Calculated properties

crystal & case & functional & average AIM (Bader) charge of Gd [e] & average AIM (Bader) charge of Hf [e] & average AIM (Bader) charge of Zr [e] & average AIM (Bader) charge of O [e] \\
\hline
Hf$_{0.5}$Zr$_{0.5}$O$_2$:Gd (Pca2₁, 6.25% cation-site substitution, 1.56% of O sites vacant for charge balance) & (111) film, 0% epitaxial strain, one Hf$_{15}$Zr$_{15}$Gd$_2$O$_{63}$ SQS supercell & r2SCAN+rVV10 & 2.20 & 2.73 & 2.68 & -1.36 \\